| Compound | Space group | Case | Functional | Remark | Result | experiment |
|---|---|---|---|---|---|---|
| orthorhombic PtIrFeV | Pmmm, orthorhombic | - | r2SCAN-L | doubtful | E_form -0.40 eV per atom | - |
| RbTaF6 | Fm-3m | -1% uniaxial strain along [001] | HISS | - | calculated minimum vertical band gap 9.890 eV | - |
| tetragonal GaAsO4 | I-4, tetragonal | - | SevenNet-0 (machine-learned potential) | - | elastic modulus C44 18.65 GPa; ν (Hill average) 0.226; longitudinal sound speed in the polycrystalline material 3.480 km s⁻¹; transverse sound velocity v_t of the polycrystalline aggregate 2.071 km s⁻¹; elastic-constant Debye temperature T_D 266.0 K | - |
| tetragonal GaMgP | P4/nmm, tetragonal | - | DFT (r2SCAN) | - | min. optical phonon freq. at Γ (imag. as negative) 67.49 1/cm | - |
| NaIn2I3 | Immm | - | DFT (LDA) | - | E_form -0.92 eV per atom | - |
| ScNbO4 | Cmc21 | +2.4% biaxial strain in the (001) plane | AM05 | - | E(ε) − E(0) 12.78 meV per atom; ⟨σ_∥⟩ (tension positive) 6.465 GPa | - |
| monoclinic Pb7Y4Ge | Cm, monoclinic | - | DFT-PBEsol | - | E_form -0.45 eV per atom | - |
| orthorhombic AlTi | Pmma, orthorhombic | - | DFT (r2SCAN) | - | bulk elastic modulus 122 GPa | AlTi (γ, P4/mmm): bulk modulus 111 GPa |
| monoclinic ZnV | P21/m, monoclinic | - | hybrid DFT (HSE06) | - | electronic DOS in a window of about ±0.2 eV centered on the Fermi energy 0.616 states/eV per atom | - |
| tetragonal CaAuAgGeTe4 | I-4, tetragonal | - | DFT-PBEsol | - | atomic volume 32.9 A^3/atom | - |
| tetragonal Bi2TmSe4Br | P4/mmm, tetragonal | - | DFT-PBEsol | - | electronic DOS in a window of about ±0.2 eV centered on the Fermi energy 1.033 states/eV per atom; near-E_F spin polarization -77.70 %; highest spin magnetic moment among all atomic sites 1.477 μB | - |
| RuIn3 | P42/mnm | -1.2% biaxial strain in the (110) plane | hybrid DFT (HSE06) | - | calculated minimum vertical band gap 1.006 eV | - |
| CaTiF6 | Fm-3m | - | r2SCAN+D3(BJ)-ATM | without LO-TO splitting | ω_max(Γ) 659 1/cm | - |
| monoclinic ZrCu2S3 | C2/m, monoclinic | - | HISS+SOC | - | calculated minimum vertical band gap 1.974 eV | - |
| B2 CoTi | Pm-3m | - | DFT-PBEsol | - | electronic DOS in a window of about ±0.4 eV centered on the Fermi energy 1.158 states/eV per atom; near-E_F spin polarization 10.29 %; ω_max(Γ) of the simulation cell 282.5 1/cm; highest spin magnetic moment among all atomic sites 0.729 μB | - |
| orthorhombic TiTaSi2 | Amm2, orthorhombic | - | PET-MAD-S 1.6 (machine-learned potential) | - | atomic volume 14.8 A^3/atom | - |